{"formula": "Ni7Pd2", "sg": "P-62m", "xc": "PBEsol", "formation energy [eV atom⁻¹]": 0.1}
{"formula": "Y2Cu2Se", "sg": "P-6m2", "xc": "MS2", "remark": "doubtful: it includes the strain energy of another functional's geometry", "formation energy [eV atom⁻¹]": -0.9}
{"formula": "TaPd", "sg": "P4/nmm", "xc": "PBEsol", "formation energy [eV atom⁻¹]": -0.4}
{"formula": "Hf2MoSe3Te3", "sg": "P3m1", "xc": "SevenNet-l3i5 (machine-learned potential)", "remark": "doubtful: it includes the strain energy of another functional's geometry", "formation energy [eV atom⁻¹]": -0.8}